compound, system, functional, minimum Mo(molecule)–H(surface) distance [Å], Bader charge of the adsorbate [e]
"(0001) surface of wurtzite CoO bearing 5.7 bridging OH groups per square nanometre, representing cobalt native oxide", "Mo(C6H6)2 adsorbed, lateral cell area: 1.40 nm²", r2SCAN+rVV10, 2.78, 0.05